DFT results

rev-vdW-DF2 predicts that the reaction Ti(CH3)Cl3* → Ti(CH3)Cl2* + Cl* on Al-terminated γ-TiAl(110) precovered with 17.5 Al per nm² (1.37 nm² cell) (remark: this method missed its lab check on clean surfaces' barriers; DFT didn't follow the whole path; it binds differently on the clean surface) has a ΔETS relative to the clean surface (gas-phase reference for both) of 1.47 eV.
hybrid DFT (HSE06) predicts that interstitial C in Al8SbAs7 (F-43m) (an ordered alloy) (remark: a charge may not be stable; a lower state may be missing; this method missed its lab check) has a (-/2-) CTL above the VBM of 1.59 eV and a (-/2-) CTL below the CBM of 0.08 eV.
HSE06-D3(BJ)//r²SCAN+rVV10 predicts that the reaction O-AlH2(NMe3)* + O3 → O-AlH(NMe3)(OOOH)* (oxidant's insertion; following O-H* + AlH3(NMe3) → O-AlH2(NMe3)* + H2; the grafted Al is bonded to one O of the surface) on alpha-cristobalite SiO₂ (101) surface, single silanol coverage 4.9 /nm² (1.63 nm² cell) (remark: not checked against measurements) has an adsorption energy of the reactant before it reacts (negative values mean binding) of -0.25 eV, a ΔE_rxn from the separated reactants to the product of -4.17 eV and an energy of the product at the best site found, relative to the separated reactants of -4.35 eV.
r²SCAN+rVV10 gives an adsorbed Mg 3-mer on O-modified W(110) (2×1 adlayer, θ = 1/2, threefold-coordinated sites) (lowest form found, including any reaction with the surface) (remark: it reacts with the surface, and a lower structure may well be missing) a r_min(Mg-Mg) within the cluster of 2.80 Å, a shortest distance to a surface O atom of 1.90 Å, a cluster charge by Bader (QTAIM) partitioning of 4.91 e, a ms of the cluster (Hirshfeld, net) of 0.0 μB and an E_adh, frozen free-cluster reference (positive = bound) of 6.78 eV.
DD-r²SCAN gives a Va_Ga-B_Ga pair in gallium nitride (in its lowest form at each charge) (remark: not checked against measurements) a trace of the relaxation volume tensor for q = -1, EF at the VBM of -9.6 Å3, a trace of the relaxation volume tensor for q = -1, EF at the CBM of -15.7 Å3, a biaxial strain coefficient of the formation energy ((001) plane, tensile strain positive) in charge state -1, Fermi energy at the valence-band maximum of 206 meV/%, a strain derivative of the defect formation energy for uniaxial stress along [100] (tensile strain positive), charge state -1, EF at the VBM, minimum over defect orientations of 26 meV/% and a maximum strain derivative of the defect formation energy over orientations, uniaxial tension along [100], charge state -1, Fermi level at the VBM of 95 meV/%.
RPBE//r²SCAN+rVV10 predicts that the ligand transfer F* + SiFCl3 → Cl* + SiF2Cl2, which hands Cl to a top Zn atom (originally bonded to 4 F and 1 O) on fluorinated wurtzite ZnO(10-10) with 11.9 F/nm² (1.34 nm² cell) (remark: r2SCAN+rVV10 missed its lab check on barriers; the surface is metastable, as it has a lower form) has a ΔE‡ relative to the adsorbed state of 0.78 eV, an ETS relative to the separated reactants of 1.12 eV, an energy barrier of the back reaction from the adsorbed products of 1.59 eV and an overall energy barrier, desorption included (largest energy rise from any state to any later state) of 1.12 eV.
DFT (r2SCAN) predicts that a freestanding 0.43-nm-diameter nanowire oriented along the [111] direction of hafnium nitride (Fm-3m, no. 225) (10 atoms per repeat, as Hf5N5, 300 K, current along the wire) (remark: not checked against measurements; magnetic here, unlike the bulk, perhaps spuriously; not relaxed again in its lowest spin state; gapped, so only thermal carriers conduct and the value is very unsure; another spin state competes; a lower magnetic state may have been missed) has a ballistic conductance of 0.000 G₀, a conductance per unit cross-section in the ballistic limit of 0.000 ×10¹⁵ S/m², a ballistic conductance per unit area normalised by its bulk value of 0.000 and a bulk-normalized conductivity (CRTA, same τ as bulk) of 0.000.
transition-state theory on RPBE//r²SCAN+rVV10 predicts that the ligand transfer O* + COF2 → O-COF* + F*, which hands F to a top Ti atom (originally bonded to 5 O) on bare rutile TiO2(110) (1.15 nm² cell) (remark: not checked against measurements; sensitive to the slab's thickness) has a log10(rate/s⁻¹) per free site, from the gas at 1 Torr and 150 °C of -12.4, a log10(rate/s⁻¹) per free site, from the gas at 1 Torr and 250 °C of -10.1 and a log10(rate/s⁻¹) per free site, from the gas at 1 Torr and 350 °C of -8.6.
LAK on r²SCAN geometries gives an In atom (bonded to 5 O at 2.05 to 2.17 Å) in amorphous indium gallium oxide with an atomic In:Ga ratio of 1:2 (defect-free, quenched sample 6) (remark: such values missed their lab check, which had only other elements; a learned potential made the glass) an indium-115 quadrupolar coupling C_Q of -273 MHz.
r²SCAN molecular dynamics predicts that one impact of a neutral 15 eV Ar atom on bare amorphous Al2O3 (incident along the normal, aimed at a point 0.1 Å from the highest atom, which is O, on a line that passes 0.10 Å from O at the top and 1.49 Å from Al 0.5 Å below the top, slab at 0 K, depths below the host's highest atom, negative above it) (remark: the total energy wasn't well conserved; one trajectory, not a mean; a learned potential made the glass) has a ΔE_pot(t = 1.3 fs) of -0.01 eV, a ΔE_pot(t = 8.9 fs) of 0.16 eV, a ΔE_pot(t = 16.7 fs) of 1.80 eV, a ΔE_pot(t = 23.8 fs) of 5.46 eV, a ΔE_pot(t = 27.8 fs) of 5.62 eV and a ΔE_pot(t = 56.1 fs) of 7.82 eV.
r²SCAN+rVV10 predicts that a surface N atom (bonded to 3 Al, and to Hf of the adsorbate; 0.2 Å above the adsorbate-free surface's top heavy atom) beside reacted Hf(NEtMe)4 (split into C9H24HfN3 (on Al and N) and C3H8N (on Al)) on clean AlN(10-10) (coverage 0.59 per nm²) (remark: other products may be lower) has a length of the shortest nitrogen–aluminum bond of 1.89 Å, a max. N-Al bond distance of 1.97 Å and a distance from surface N to the bonded Hf atom of the adsorbate of 2.25 Å.
HSE06 + a hydrogenic model with r²SCAN's band mass gives interstitial Cu in trigonal Te (P3121) (remark: an unsure finite-size correction; a lower state may be missing; spin-orbit coupling matters here, and is left out; less sure for a partly filled d or f shell; this method missed its lab check) a (+/0) CTL above the VBM of 0.61 eV.
RPBE predicts that Sn/Nb(110) (single adatom) (remark: the same calculation in r2SCAN+rVV10 missed its lab check on barriers) has a lowest hopping diffusion barrier of 0.231 eV.
rev-vdW-DF2 gives the reaction Co(acac)2* → Co(CH3C(O)CHC(CH2)O)(acac)* + H* on Co/Si-terminated CoSi(100) precovered with 20.5 Co per nm² (1.56 nm² cell, acac: acetylacetonate) a d(C–H) at the transition state for the bond being cleaved of 1.48 Å, a transition-state imaginary-mode wavenumber with immobile slab atoms, sign dropped of 822 cm-1, a net charge on the adsorbate at the saddle point (Bader partitioning) of -1.48 e and a zero-point energy correction to the forward activation energy of -0.16 eV.
RPBE gives a single Au adatom on Mg(0001) (remark: the same calculation in r2SCAN+rVV10 missed its lab check on metal adatoms) an adsorption energy relative to the free atom (negative = bound) of -2.965 eV.
PBE0-D3(BJ)//ωB97X-D3(BJ) predicts that the gas-phase dissociative ionization e⁻ + Hf(OMe)4(PMe3) → Hf(OMe)4 + PMe3⁺ + 2 e⁻ (remark: not checked against measurements) has a thermochemical onset at 0 K of 8.10 eV.